DFT results

| Formula | Symmetry | Functional | Smallest first-neighbour distance of rhodium [Å] | Longest Rh–neighbour distance in the first coordination sphere [Å] |
|---|---|---|---|---|
| intermetallic Ru₅Rh | C2/m | r2SCAN | 2.625 | 2.734 |
| cobalt rhodium selenide CoRh₂Se₄ | C2/m | PBEsol | 2.432 | 2.739 |